Simulation summary

According to r²SCAN, orthorhombic BaSrSi (Pnma) has a net magnetization of 0.0 μB/atom.
At the DD-RSH-CAM with spin-orbit coupling level, NH4In4Br5 (P-4) shows a computed bandgap of 2.5 eV.